Ca2Ag4SnGe3 (Amm2) | MS-PBEl (remark: doubtful: it includes the strain energy of another functional's geometry) | energy of mixing from CaAg2Ge2 and CaAg2Sn2 in the I4/mmm structure: 5.904 meV/atom